First-principles data

Y15C19 (P4/mnc) by r2SCAN → nearest neighbours (C–C) 1.34 Å, nearest neighbours (Y–C) 2.32 Å
hafnium vanadium sulfide (Hf3VS8) (#12) by r2SCAN+rVV10 → nearest neighbours (V–S) 2.42 Å, nearest neighbours (Hf–S) 2.52 Å